Calculated properties

Q: What does r²SCAN+rVV10 give for LaOS (Cmce)?
A: The maximum acousto-optical figure of merit n⁶p²/(ρv³) for longitudinal sound waves is 2.58 10⁻¹⁵ s³/kg, the largest Brillouin scattering figure of merit n⁷p²/ρv is 150.4 10⁻⁹ m² s/kg, the mean refractive index change per unit pressure is 6.03 10⁻³ per GPa and the maximum stress-optic coefficient is 5.30 per TPa.

Q: What does anisotropic Eliashberg theory in r²SCAN give for CsCl-type RuSi (Pm-3m)?
A: The anisotropic Eliashberg T<sub>c</sub> (r2SCAN, with any spin-orbit correction) is 0.0 K.

Task: estimate the r2SCAN meta-GGA result for the (111) facet of Na<sub>2</sub>O (Fm-3m).
Answer: E<sub>surf</sub> 0.4 J/m²

Q: What does HSE06 with spin-orbit coupling give for SrSbSe2F (P4/nmm)?
A: The E<sub>inv</sub> (HSE06, negative for inverted bands) is 4.12 eV, the SOC-included electronic gap at the HSE06 level is 0.08 eV and the topologically nontrivial band gap calculated with HSE06 is 0.00 eV.